Simulation summary

1. (10-10) LaCl3, reaction La(acac)* + 2 Cl* → La vacancy + LaCl2(acac)(g) at a top La atom (originally bonded to 8 Cl), simulation cell with a 1.96 nm² cross-section parallel to the surface: rev-vdW-DF2//r2SCAN+rVV10 (remark: not checked against measurements) ΔE_des of the etch product 4.13 eV
2. a-InGaZnO4 obtained at a quenching rate of 270 K ps⁻¹, O atom (neighbours Ga at 1.92 Å (which has 6 O), In at 2.05 Å (5 O), Zn at 2.10 Å (5 O), In at 2.34 Å (5 O); 3.54 Å from the defect) at an O vacancy (charge +1; the missing O was bonded to 3 In and 1 Ga; nearest metals In at 2.1 Å, In at 2.3 Å, Ga at 2.7 Å, In at 2.8 Å and In at 3.6 Å): HSE06 on r2SCAN geometries (remark: not checked against measurements; a learned potential made the glass; it may ionize in a larger cell; this form is never the stable one in HSE06) Fermi contact coupling A_iso of ¹⁷O -50.1 MHz, principal ¹⁷O HFCC (smallest in magnitude) -42.0 MHz, principal ¹⁷O hyperfine coupling constant of intermediate magnitude -42.2 MHz, ¹⁷O hyperfine coupling A_zz (largest-magnitude principal value) -66.0 MHz
3. hydroxylated ZrO2(-111) in the monoclinic phase, with 4.5 bridging OH/nm², reaction O-H* + SiMe2(NMe2)2 → O-SiMe2(NMe2)* + HNMe2 (SiMe2(NMe2)2 = bis(dimethylamino)dimethylsilane), cell footprint 1.33 nm²: r2SCAN+rVV10 length of the new Si-O bond in the product 1.63 Å
4. the gas-phase ion-pair formation e⁻ + B(OiPr)2 → B(OiPr)⁺ + OiPr⁻ + e⁻: PBE0-D3(BJ)//ωB97X-D3(BJ) (remark: not checked against measurements) reaction threshold energy from thermochemistry at 0 K 10.57 eV
5. Rh(PF3)3* dissociation into Rh(PF3)2* and PF3* on the Al/Rh-terminated RhAl(110) surface: harmonic transition-state theory on r2SCAN+rVV10//rev-vdW-DF2 (remark: the same calculation in rev-vdW-DF2 missed its lab check on barriers) log10(k_f/s⁻¹) at 200 °C 5.3, log10(k_f/s⁻¹) at 300 °C 6.5, log10(k_f/s⁻¹) at 400 °C 7.4, log10 of the backward rate constant in site⁻¹ s⁻¹ at 300 °C and unit coverages -0.5
6. deprotonation of [Pd(OH)2(H2O)4]²⁺ in water to give [Pd(OH)3(H2O)3]⁺ and H⁺: DLPNO-CCSD(T)/CBS//B3LYP-D4 plus ωB97M-V/SMD solvation with no outer waters and a literature proton hydration energy (remark: the same calculation in ωB97M-V/SMD missed its lab check; the method's mean absolute error on like measurements is 4.4 log units) negative base-10 logarithm of the acid dissociation constant at 25 °C -8.5
7. free pair of neutral argon and molybdenum atoms, lowest-energy state found, separate α and β spatial orbitals: scalar-relativistic PBE0 (remark: unlike r2SCAN's) net number of unpaired electrons at 0.3 Å 4
8. dissociation of adsorbed Al(CH3CH(CH2)CH3)2Cl into adsorbed Al(CH3CH(CH2)CH3)Cl and CH3CH(CH2)CH3 on Al/Ir-terminated IrAl(110): harmonic transition-state theory on r2SCAN+rVV10//rev-vdW-DF2 (remark: the same calculation in rev-vdW-DF2 missed its lab check on barriers) log10 of the backward rate constant in site⁻¹ s⁻¹ at 300 °C and unit coverages 5.4, log10 of the probability of reaction per surface impingement from the gas at 300 °C 0.0
9. monoclinic (P21/c) ZrO2 where Ga and Sc occupy 3.12% and 3.12% of the cation sites and compensating vacancies occupy 1.56% of the O sites, fully relaxed, single Zr30GaScO63 SQS: PBEsol (remark: not checked against measurements) ΔE relative to the polar Pca2_1 phase -49.1 meV per formula unit
10. gaseous La(OMe), name: methoxolanthanum: CCSD(T)//ωB97X-D3(BJ) (remark: not checked against measurements; not a one-electron transition, so may not be a spectrum's first strong band) vertical IE 5.50 eV
11. otherwise bare GaAs(110) slab with adsorbed ethanethiol, molecularly adsorbed at 0.74 per nm²: ωB97M-V//r2SCAN+rVV10 (remark: the same calculation in r2SCAN+rVV10 missed its lab check) adsorption energy (negative if bound) -1.00 eV
12. cubic ruthenium monoaluminide (Pm-3m), freestanding 0.48-nm-diameter nanowire oriented along the [100] direction, wire stoichiometry Al2Ru2, 4 atoms in the 1D unit cell, temperature 300 K, axial current flow: PBEsol on rescaled r2SCAN geometries (remark: not checked against measurements) ballistic electrical conductance for a chemical potential shift of -0.2 eV 4.97 G₀, ballistic electrical conductance for a chemical potential shift of -0.1 eV 4.16 G₀, ballistic electrical conductance for a chemical potential shift of +0.1 eV 3.20 G₀, ballistic electrical conductance for a chemical potential shift of +0.2 eV 3.01 G₀
13. gas-phase dissociative electron attachment e⁻ + SnEtCl3 → SnCl3 + C2H5⁻: PBE0-D3(BJ)//ωB97X-D3(BJ) (remark: not checked against measurements) reaction threshold energy from thermochemistry at 0 K 3.04 eV
14. hexagonal niobium(III) nitride (P-6m2), one H atom captured by the N monovacancy, H with 6 Nb and 2 N neighbors, including N vacancy formation, chemical potentials from gaseous H2 for H and the pure element for N: r2SCAN (remark: not checked against measurements) E_sol (no ZPE) 4.79 eV, zero-point-corrected energy of solution ΔE_sol 4.79 eV
15. Ru(0001)-p(2×2)-O (θ = 1/4, hcp sites), O atom (bonded to H and C; donating an H bond to O) of intact adsorbed tBuCOOH, θ = 0.99 nm⁻²: RPBE ΔSCF on r2SCAN+rVV10 geometries (remark: not checked against measurements) core-level O 1s binding-energy shift (relative to O bonded to H and C in gaseous tBuCOOH, after adding the adsorbate-free surface's work function) -1.50 eV
16. gaseous MoH⁺, cation of: molybdenum monohydride: ωB97M-V//ωB97X-D3(BJ) ground state multiplicity M 5
17. Cr on W's site beside O on Se's site in free-standing monolayer 2H-WSe2: HSE06 (remark: a hybrid suits the metal reservoir poorly; a lower bound, as the guest's own compounds aren't counted; not checked against measurements) E_form (neutral, W-rich, Cr ref. bcc Cr, O ref. O2 gas) -1.12 eV, E_form (neutral, Se-rich, Cr ref. bcc Cr, O ref. O2 gas) -2.10 eV
18. aqueous conversion of [Zr(HPO4)(OH)2(H2O)3] (pentagonal bipyramidal, singlet, ligand bound by 2 phosphoryl O, protonated at phosphoryl O) to [Zr(HPO4)(OH)2(H2O)4] (dodecahedral, singlet, ligand bound by 2 phosphoryl O, protonated at phosphoryl O), balanced by liquid water; ligand, in any protonation state: phosphate: ωB97M-V/SMD//B3LYP-D4 with 12 explicit outer waters and a learned potential's vibrations (remark: not checked against measurements; unsure by about 10 kJ/mol) standard Gibbs free energy change at 25 °C 32.0 kJ mol⁻¹
19. 4H-carborundum, Mg replacing Si (Mg_Si), 4H polytype, quasi-cubic silicon site, -1 charge state, spin-1/2, approximately Cs symmetry: HSE06 total spin population on the C atoms 0.93 electrons, total spin population on the Mg atoms 0.05 electrons, total spin population on the Si atoms 0.02 electrons
20. cubic titanium(III) nitride (Fm-3m), unsupported 4.02-nm-thick nanosheet with (100) faces, made, conduction along [001] at 300 K, 19 atomic planes thick: PBEsol on rescaled r2SCAN geometries (remark: not checked against measurements) Sharvin conductance per unit width 57.3 G₀/nm, specific ballistic conductance G_b/A 1.11 ×10¹⁵ S/m², ballistic conductance per unit area relative to bulk 0.981, relative conductivity σ/σ_bulk (constant-τ approximation, same τ for both) 0.914
21. cubic elemental silicon (Fd-3m), (111) coherent twin boundary, n-type, carrier concentration 2×10²⁰ cm⁻³: r2SCAN (remark: not checked against measurements) planar fault energy 21.7 mJ/m²
22. aqueous oxidation of the Si-P bond of SiH2(OH)-PH2 (a cluster model of phosphorus-doped silicon) by HO2⁻, 1 M etchant, +3 explicit H2O, multi-step oxidation: B3LYP-D4/C-PCM (remark: this method missed its lab check) G(top) − G(bottom) at 25 °C for the two points that set the ωB97M-V barrier 43.4 kJ mol⁻¹
23. fivefold site of GaF3(01-12), ligand transfer F* + AlCl(CH3)2 → Cl* + AlF(CH3)2, which hands Cl to a top Ga atom (originally bonded to 5 F), simulation cell with a 2.01 nm² cross-section parallel to the surface: r2SCAN+rVV10 (remark: this method missed its lab check on barriers; no saddle was found; the ligand ends on another atom) activation energy from the adsorbed state 1.90 eV
24. amorphous In-Zn mixed oxide with a molar In-to-Zn ratio of 2:1, In atom (neighbours O at 2.02, 2.04, 2.29, 2.30 and 2.31 Å; nearest metal Zn at 3.11 Å; 5.12 Å from the defect) at an O vacancy holding one H (charge 0; as H on metal; the missing O was bonded to 3 In; nearest metals In at 1.7 Å, Zn at 2.4 Å, In at 2.5 Å, Zn at 2.5 Å and Zn at 3.2 Å): LAK on r2SCAN geometries (remark: a learned potential made the glass; the structure isn't a minimum in HSE06; it may ionize in a larger cell; this form is never the stable one in HSE06) l = 0 component of the spin population in the atom's PAW augmentation sphere 0.001 electrons, p-projected spin density integrated over the atomic PAW sphere 0.000 electrons, d spin density integrated over the atom's PAW sphere 0.000 electrons